DFT results

AlP(100) covered by Ag$_{2}$O$_{3}$(010) was studied in r2SCAN+rVV10, where its work per unit area to separate the interface into two free surfaces equals 7.49 J/m^2, its smallest cross-interface atomic separation equals 1.55 Å and its interface dipole barrier equals -0.466 eV. Within r2SCAN+rVV10 with HSE06 band edges, F-43m ZnSe(111)A on R-3m Bi2Se3(0001) is found to have a ΔE$_{v}$ (ZnSe relative to Bi$_{2}$Se$_{3}$) of 0.672 eV and a ΔE$_{c}$ (ZnSe relative to Bi$_{2}$Se$_{3}$) of 2.79 eV. AgY/HfO$_{2}$ was studied in DFT (r2SCAN) (remark: a learned potential made the glass; this method failed a lab check: effective work function on HfO₂), where its EWF equals 3.35 eV. P3121 BaZnO2(01-12) on Ima2 Ba2In2O5(100) was studied in r2SCAN+rVV10 with HSE06 band edges, where its ΔE$_{v}$ (BaZnO$_{2}$ relative to Ba$_{2}$In$_{2}$O$_{5}$) equals -0.558 eV and its ΔE$_{c}$ (BaZnO$_{2}$ relative to Ba$_{2}$In$_{2}$O$_{5}$) equals 1.24 eV.